FeCo7 (space group Im-3m) by r2SCAN → magnetic moment 2.0 μ_B/atom